Simulation summary

Crystal  Space group  Theory  Computed band gap [eV]
CdHg5S2Te4  P3m1  LDA  0.0